Simulation summary

r2SCAN+D3(BJ) run on monoclinic AsSb₂P₃ [#8] finished: ΔH_mix relative to AsP₅ (Cm) and AsSb₅ (Cm) = 59.81 meV per atom